AuLi7N2 (Cmmm) / r2SCAN / EFG tensor eigenvalue V_zz for N -1.21 ×10²¹ V/m² / electric field gradient asymmetry η at the nitrogen nucleus 0.52 / modulus of the nitrogen nuclear quadrupole coupling e²Qq/h 0.598 MHz / maximum nitrogen nuclear quadrupole resonance (NQR) frequency 0.526 MHz
Ga3CoY (Pm-3m) / r2SCAN / interband part of Im ε(ω) at a photon energy of 0.5 eV 54 / interband part of Im ε(ω) at a photon energy of 0.75 eV 48 / interband part of Im ε(ω) at a photon energy of 1 eV 37 / interband part of Im ε(ω) at a photon energy of 1.25 eV 28 / interband part of Im ε(ω) at a photon energy of 1.5 eV 26 / interband part of Im ε(ω) at a photon energy of 2 eV 28
LaOs4Sb12 (Im-3) / r2SCAN / wavelength of the dip in reflectivity 720 nm / R_min at the reflectivity dip 46 %
AlZn2AgBa2 (Ibam) / r2SCAN / Al 3p orbital occupancy per atom 3.2 / centroid of the occupied Al 3p PDOS (E_F = 0) -2.31 eV
BaRh2GaSn (I4mm) / r2SCAN / total DOS at the Fermi energy calculated with SOC 0.38 per eV per atom
Y2Ir3CuP4 (P-4m2) / r2SCAN / total DOS at the Fermi energy calculated with SOC 0.40 per eV per atom / cohesive energy including spin-orbit coupling 5.47 eV/atom
ZrTlF5 (P21/c) / r2SCAN + SOC / energy separation of the spin-split valence bands 0.00 meV / k-linear spin-splitting coefficient of the valence band 0.00 eV Å / conduction band spin-splitting energy 0.00 meV / conduction band spin splitting parameter α_c 0.00 eV Å
Fr2Rb2OAt2 (I4/mmm) / r2SCAN+rVV10 / EFG tensor eigenvalue V_zz for Fr -23.2 ×10²¹ V/m² / electric field gradient asymmetry η at the francium nucleus 0.00 / EFG tensor eigenvalue V_zz for Rb -14.4 ×10²¹ V/m² / electric field gradient asymmetry η at the rubidium nucleus 0.20 / modulus of the rubidium nuclear quadrupole coupling e²Qq/h 46.5 MHz / maximum rubidium nuclear quadrupole resonance (NQR) frequency 23.4 MHz
TaY3O7 (Cmcm) / r2SCAN shifted to the HSE06 gap / RI (long-wavelength limit) 1.99 / optical dielectric constant 3.97 / optical constant n at 589 nm 2.03 / Δn(λ → ∞) 0.054 / birefringence (λ = 589 nm) 0.060 / V-number 40
ZnPd3Sr2As4 (P-4m2) / r2SCAN / plasma energy 3.70 eV / root-mean-square Fermi velocity 6.37 ×10⁵ m/s / ρλ 23.5 ×10⁻¹⁶ Ω m² / ω_p,min 2.29 eV / Drude plasma energy (maximum over directions) 4.24 eV / ρλ along the most favorable axis 18.1 ×10⁻¹⁶ Ω m²
Sn4CuPd3Ba2 (P-4m2) / r2SCAN / ρλ along the worst axis 36.5 ×10⁻¹⁶ Ω m²
AgYOS (Pcca) / HSE06 / calculated E_g 3.23 eV